Computed values

1. monoclinic HfO2 in No. 14, La-for-Hf substitution complexed with a W-for-Hf substitution, charge 0, spin 1/2, about C1 symmetry, nucleus: O with 1 W at 1.93 Å, 1 Hf at 2.09 Å and 1 La at 2.44 Å, 1.93 Å from the atom with the most spin: r2SCAN on HSE06 geometries (remark: in a test radical the isotropic part was over 25% off the all-electron value) ¹⁷O isotropic hyperfine coupling constant -4.21 MHz, anisotropic ¹⁷O hyperfine coupling constant b (A∥ = a + 2b) -8.79 MHz
2. amorphous SiOₓ with x = 1.5 (modelled as Si44O66), reaction Si-Si + HCl → Si-Cl + H-Si of one molecule with one Si-Si bond, at one 2.31 Å bond picked as typical, with the attacked Si bonded to 1 O and 3 Si, and the leaving Si to 3 O and 1 Si at angles of 105°, 111° and 116° to the bond: rev-vdW-DF2 on r2SCAN+rVV10 geometries (remark: not checked against measurements; the glass is a bond-switching model) pre-reactive complex energy relative to the separated reactants (free molecule and empty glass) -0.25 eV
3. non-crystalline In-Ga oxide of metal composition In:Ga = 1:2, Ga atom (bonded to 4 O; 3.45 Å from the defect) at interstitial H (charge -1; as a hydroxyl; nearest metals Ga at 2.4 Å, Ga at 2.6 Å, In at 2.6 Å, Ga at 2.7 Å and In at 3.0 Å): HSE06 on r2SCAN geometries (remark: such values missed their lab check; a learned potential made the glass; metals trap two of the electrons, and in HSE06 such forms are almost never as stable as charge +1) ⁷¹Ga quadrupolar coupling constant C_Q -22.1 MHz
4. α-Al2O3 in No. 167, Ga-for-Al substitution complexed with a missing O atom, charge +1, spin 1/2, about C1 symmetry, nucleus: Al with 5 O at 1.78 to 1.96 Å, 2.88 Å from the atom with the most spin: HSE06 (remark: this charge is never the stable one; the isotropic part lacks core polarization) aluminum-27 A-tensor principal value closest to zero 9.39 MHz, aluminum-27 A-tensor principal value ranked second by magnitude 9.55 MHz, largest-magnitude principal value of the ²⁷Al hyperfine tensor 21.6 MHz
5. Si3N4/Al0.25Ga0.75N system (polar Al0.25Ga0.75N orientations), Si atom (bonded to 4 N at 1.69 to 1.81 Å; 1.7 Å from the defect's centre; 3.0 Å into the amorphous Si3N4 from the interface at the N face (000-1) of Al0.25Ga0.75N) at an N vacancy (charge +3; 4.0 Å into the amorphous Si3N4 from the interface at the N face (000-1) of Al0.25Ga0.75N) in a stack: HSE06 ΔSCF (remark: atoms' shifts narrowly missed their lab check; one small model of the interface; the frozen core made Si's shifts 12% too large in test molecules) Si 2p chemical shift relative to the same atom in the absence of the defect 2.14 eV
6. clean GaP(110), etch step SOCl2(g) → Cl (on 1 Ga) + SOCl (on 1 P) (SOCl2 breaking its S-Cl bond), cell area 1.25 nm²: RPBE//r2SCAN+rVV10 (remark: not checked against measurements) forward activation barrier starting from the adsorbed reactant -0.01 eV, ETS − E_separated reactants 0.18 eV, reverse barrier 0.84 eV, overall activation energy, taken as the largest climb from any state to a later one 0.19 eV
7. amorphous SiOCN network in which 11% of the atoms are hydrogen (simulation cell Si40O40N18C10H14), reaction Si-C + H2S → Si-SH + H-C of one molecule with one Si-C bond, site picked for a low transition state and a low product: 1.98 Å bond, attacked Si coordinated by 2 O, 1 N and 1 C, leaving C coordinated by 2 H and 2 Si at 97°, 109°, 140° to the bond: r2SCAN+rVV10 (remark: not checked against measurements; the glass is a bond-switching model; includes a lasting rearrangement of the glass) pre-reactive complex energy relative to the separated reactants (free molecule and empty glass) 0.15 eV
8. layer of (001)-oriented m-HfO2 with an amorphous SiO2 underlayer, O atom (bonded to 1 O at 1.44 Å, 1 Hf at 2.06 Å and 1 Y at 2.44 Å; bonded to the added Y; 0.6 Å into the monoclinic HfO2 from the interface) at Y on Hf's site (charge +1; 1.0 Å into the monoclinic HfO2 from the interface) in a stack: HSE06 (remark: one small model of the interface) O IAO charge (ground state) -0.43 e